ordered Mg0.5Zn0.5S0.5Se0.5 (P63mc)
functional: PET-MAD-S 1.6 (machine-learned potential)
ΔHf: -1.26 eV per atom